Calculated properties

We ran DFT-HSE06 on ordered Hf0.5Ti0.5TaGe [I4mm, tetragonal] and found that its cell volume per atom is 18 A^3/atom.